Simulation summary

HfTi2Cu4Si4 in Imm2 | PET-OMAD-S (machine-learned potential) | bulk modulus 145 GPa
Sc<sub>3</sub>Ag<sub>4</sub>Ge<sub>2</sub> in P31m, neutral antisite silver on the scandium sublattice (Ag<sub>Sc</sub>), cell size N<sub>atoms</sub> = 27 | r2SCAN+SOC | density of states within about 0.4 eV of the Fermi level 0.470 states/eV per atom
In2Ga2S5Se in C2, (100) surface, 4.6 Å film | r²SCAN | ionization potential 6.3 eV
NbPdZn<sub>2</sub> in P4/mmm | HSE06 (remark: doubtful: it includes the strain energy of another functional's geometry) | formation energy -0.4 eV per atom
rhombohedral lanthanum aluminium oxide, nickel on the aluminum site (Ni<sub>Al</sub>), 25% Ni substitution | r2SCAN+SOC | net spin moment of the cell 1.001 μB | largest spin moment on one atom 0.969 μB | largest orbital moment on one atom, in size 0.038 μB
CaFe<sub>2</sub>Si<sub>2</sub> in I4/mmm, (101)-oriented surface, 3.6-Å-thick slab | LDA (remark: doubtful) | spin polarisation near the Fermi level -13.35 %
Nb<sub>4</sub>Ru<sub>5</sub>Zn in P4/mmm, (110)-oriented surface, 4.4-Å-thick slab | HSE06 (remark: doubtful: it includes the strain energy of another functional's geometry) | surface energy 2.2 J/m²
LaRhPF in P4/nmm | r2SCAN+D3(BJ)-ATM+SOC | density of states within about 0.4 eV of the Fermi level 0.457 states/eV per atom
TiMo<sub>2</sub>S<sub>6</sub> in Cm | rVV10 | volume 19 Å³ per atom
MgZnSe2 in P3m1, P substituting for Se (next to 1 Mg and 3 Zn), 1 in 18 | r²SCAN (remark: doubtful) | net spin moment of the cell 0.312 μB | largest spin moment on one atom 0.056 μB
ordered Hg<sub>0.6</sub>Zn<sub>0.4</sub>Te in Imm2, (010)-oriented surface, 11.2-Å-thick slab | r²SCAN | surface energy 0.2 J/m²
NbMo<sub>2</sub>Se<sub>4</sub>Te<sub>2</sub>, neutral tellurium monovacancy (V<sub>Te</sub>) in a sheet, 27-atom host supercell, chemical potentials taken from the elemental phases | PET-OMAD-S (machine-learned potential) | formation energy 2.1 eV
CoPt in R3m, nickel on the cobalt site (Ni<sub>Co</sub>) (site 3 of 4), 6.25% Ni substitution | r²SCAN | density of states within about 0.4 eV of the Fermi level 0.960 states/eV per atom | spin polarisation near the Fermi level -50.87 % | largest spin moment on one atom 2.078 μB
AlIn5Sb6 in P31m | PBEsol | bulk modulus 43 GPa
Na2MnBr2Cl2 in Pmm2 | HSE06 | bulk modulus 17 GPa
α-NiMoO4 in C2/m | PBEsol | formation energy -1.6 eV per atom [observed: formation enthalpy -251.3 kcal/mol (298 K)]
CoNi2Au3Sn6 in C2/m | HSE03 | computed band gap 0.0 eV
CuGa<sub>2</sub>PS<sub>2</sub> in I-4m2 | r²SCAN | elastic constant C44 56.65 GPa | Poisson's ratio (Hill average) 0.282 | longitudinal speed of sound in a polycrystal 5.789 km/s | transverse speed of sound in a polycrystal 3.188 km/s | elastic Debye temperature 395.3 K
Sr<sub>3</sub>Co<sub>2</sub>RhIr<sub>3</sub>Ge<sub>6</sub> in F222 | PBEsol | formation energy -0.6 eV per atom
CdHg<sub>2</sub>S<sub>3</sub> in I-4m2, (100)-oriented surface, 8.3-Å-thick slab | HISS+SOC | computed band gap 2.2 eV
Co<sub>2</sub>Cu<sub>5</sub> in C2/m, (100)-oriented surface, 12.3-Å-thick slab | PBEsol | computed band gap 0.0 eV
Ga<sub>3</sub>Al<sub>2</sub>N<sub>2</sub>P<sub>3</sub> in I-4m2, neutral antisite nitrogen on the phosphorus sublattice (N<sub>P</sub>) (next to 4 Ga), 50-atom host supercell, chemical potentials taken from the elemental phases | r2SCAN+D4 | formation energy -0.2 eV
Ba<sub>8</sub>Au<sub>2</sub>P in C2/m, (010)-oriented surface, 9.9-Å-thick slab | r²SCAN | computed band gap 0.0 eV
UMoB4 in Cmmm, Ta substituting for U, 1 in 4 | r²SCAN | density of states within about 0.4 eV of the Fermi level 0.475 states/eV per atom | spin polarisation near the Fermi level 18.29 % | largest spin moment on one atom 1.443 μB